We ran HSE06 on the H interstitial at the SiO2/Si0.5Ge0.5(001) interface (Si0.5Ge0.5 strained to Si) (distance from interface 1 8.6 Å into Si0.5Ge0.5, charge +1 structure bonded to 1 Ge + 1 Si, charge -1 structure bonded to 1 Si) (remark: one site in one model; a metastable level; includes a wider rearrangement of the stack; this method missed its lab check) and found that its ε(+1/0) − E_VBM, Si0.5Ge0.5 is 0.56 eV, its trap level (+1/0) below E_C of Si0.5Ge0.5 is 0.18 eV, its (+1/0) charge transition level above the a-SiO2 VBM is 4.52 eV and its thermodynamic transition level (+1/0), energy below the conduction band minimum of amorphous SiO2 is 2.95 eV.